When a neutral nitrogen-on-carbon antisite in ZrNbCN in P4/mmm (32-atom simulation cell) is calculated with DFT (PBE), the mean outward displacement of first-shell atoms from the defect site is 0.032 angstrom and the maximum host-atom displacement is 0.107 angstrom.